Computed values

1. NbMnNiAl (space group F-43m, #216): DFT-HSE06 theoretical Eg 0.00 eV
2. Cd₃ZnS₃Te(010) surface (space group Cm, #8), 10.3 Å film: DFT (LDA) electron affinity (EA) 4.27 eV
3. CaAl₄(100) surface (space group I4/mmm, #139), 10.7 Å film: MACE-MPA-0 (machine-learned potential) surface energy σ 0.86 J/m^2
4. LaAl₃Ge₂ (space group P6₃/mmc, #194), neutral Hᵢ, 48-atom cell, from the pure elements: rev-vdW-DF2 (remark: doubtful: it includes the strain energy of another functional's geometry) formation energy E_f 0.09 eV
5. In₆N₅As (space group Cm, #8), neutral V_N (site 2 of 3), 36-atom cell: DFT-r2SCAN average outward displacement of the defect's nearest neighbors -0.023 Å, largest displacement of a host atom 0.225 Å
6. Mg₃Y₄Ru₂(110) surface (space group P2/m, #10), 6.8 Å film: DFT-HSE06 theoretical Eg 0.00 eV
7. KBr3 (space group R-3m): HISS theoretical Eg 3.78 eV
8. L21 ZrFe₂Si, Bi_Si, 1 in 8: DFT-r2SCAN (remark: doubtful) lattice parameter a 5.949 Å, avg. dopant–NN distance (8 neighbors) 2.659 Å, relative change in volume per atom 2.967 %
9. CaAg₂Sn (space group Pmmn, #59): HISS theoretical Eg 0.00 eV
10. NiAs-type SnCu (space group P6₃/mmc, #194), Au_Cu, 1 in 16: r2SCAN+rVV10 electronic DOS in a window of about ±0.4 eV centered on the Fermi energy 0.284 states/eV per atom
11. CsK2Au2, (100) film, about 10 Å thick (on the ordered crystal's own axes): DFT-PBEsol lattice parameter a 9.812 Å, lattice parameter b 15.36 Å, mean nearest-neighbor separation 3.107 Å, thickness excluding van der Waals radii 8.424 Å
12. NbPd₂Al₃(101) surface (space group P4/mmm, #123), 14.1 Å film: WC electronic DOS in a window of about ±0.2 eV centered on the Fermi energy 0.412 states/eV per atom
13. Ag₁₁CuSn₃Sb (space group Pmm2, #25), neutral Agᵢ, 32-atom cell: r2SCAN+D3(BJ)-ATM electronic DOS in a window of about ±0.4 eV centered on the Fermi energy 0.238 states/eV per atom
14. Mg₄Sc₅Rh(110) surface (space group P4/mmm, #123), 9.2 Å film: DFT-r2SCAN electronic DOS in a window of about ±0.2 eV centered on the Fermi energy 1.067 states/eV per atom
15. MgBe2Se3 (space group Cc): DFT-HSE06 theoretical widest gap in the density of states around EF 3.531 eV, theoretical E_gap (HOMO-LUMO) 3.531 eV
16. ZrNb₂N₃ (space group P-6m2, #187), S_N (site 1 of 3), 1 in 24: HSEsol electronic DOS in a window of about ±0.4 eV centered on the Fermi energy 0.227 states/eV per atom